silicon aluminum hafnium oxynitride glass (Al/(Si+Al+Hf) = 0.31, Hf/(Si+Al+Hf) = 0.29, N/(N+O) = 0.1)
functional: r2SCAN+rVV10
remark: a learned potential made the glass
harmonic heat capacity (100 K): 0.165 J/(g K)
harmonic heat capacity (150 K): 0.258 J/(g K)
harmonic heat capacity (200 K): 0.337 J/(g K)
harmonic heat capacity (250 K): 0.401 J/(g K)
harmonic heat capacity (300 K): 0.453 J/(g K)
harmonic heat capacity (400 K): 0.527 J/(g K)

amorphous W77N18Si5
functional: DFT (r2SCAN)
remark: a learned potential made the glass; some cells are partly ordered
harmonic heat capacity (500 K): 0.163 J/(g K)
harmonic heat capacity (600 K): 0.166 J/(g K)

Al₀.₇₉Y₀.₂₁Ox glass
functional: r2SCAN+rVV10
remark: a learned potential made the glass
density: 3.64 g/cm³

Al₀.₇₅Ge₀.₂Zr₀.₀₅O₁.₆₃ glass
functional: r2SCAN with HSE06's shift
remark: a learned potential made the glass
calculated Tauc gap: 4.956 eV
refractive index at 633 nm: 1.728